DFT results

Within RPBE on r2SCAN geometries, one impact of a neutral 75 eV Ar atom on uncovered W(110) substrate (incident along the normal, on a line that passes 0.87 Å from W at the top and 0.84 Å from W 2.1 Å below the top, slab at 0 K) (remark: not checked against measurements; a longer run might end differently; one trajectory, not a mean) is found to have a residual energy change ΔE (relaxed slab and departed species at rest minus unperturbed slab and free projectile) of 3.08 eV.
Within PBEsol on r2SCAN geometries, one impact of a neutral 25 eV Ar atom on α-quartz SiO₂(0001), bare and closed by Si–O–Si bridges (incident along the normal, on a line that passes 1.66 Å from O at the top and 1.59 Å from O 0.2 Å below the top, slab at 0 K) (remark: not checked against measurements; a longer run might end differently; one trajectory, not a mean) is found to have a net energy change after the Ar impact: relaxed slab with the Ar plus whatever left it at rest, minus pristine slab plus free Ar of 2.05 eV.